Simulation summary

Formula, Space group, Case, Method, Remark, Result
beta-Si3N4, -, "Ti–Si defect pair (Ti_{Si}–Si_{N}), charge +2, spin 3/2, on the N site with 3 Si at a mean 1.74 Å, about Cs symmetry, nucleus: Ti with 5 N at 2.34 to 2.75 Å and 3 Si at 2.56 to 2.66 Å, part of the defect and with the most spin", HSE06, not checked against measurements; the ground state is unsure, C_Q(⁴⁷Ti) -26.3 MHz; quadrupole asymmetry parameter 0.24
anatase TiO2, I41/amd, "Ni on Ti's site, charge +2, spin 1, about C2 symmetry, nucleus: Ti with 6 O at 1.87 to 2.37 Å, 2.37 Å from the atom with the most spin, mean of 2 alike", r²SCAN on HSE06 geometries, "not checked against measurements; a lower, rearranged state exists", C_Q(⁴⁷Ti) 32.6 MHz
beta-Ga2O3, #12, "Ti–Be defect pair (Ti_{Ga}–Be_{Ga}), charge +1, spin 1/2, on the Ga site with 4 O at a mean 1.84 Å and the Ga site with 6 O at a mean 2.00 Å, about Cs symmetry, nucleus: Ti with 6 O at 1.87 to 2.10 Å, part of the defect, 3.51 Å from the atom with the most spin", HSE06, not checked against measurements, C_Q(⁴⁷Ti) 21.0 MHz; quadrupole asymmetry parameter 0.35
MgO, #225, "Ti–Al defect pair (Ti_{Mg}–Al_{Mg}), charge 0, spin 3/2, about C2v symmetry, nucleus: Ti with 6 O at 2.23 to 2.24 Å, part of the defect and with the most spin", HSE06, "not checked against measurements; the sign means little, as η is near 1", C_Q(⁴⁷Ti) -11.2 MHz; quadrupole asymmetry parameter 0.98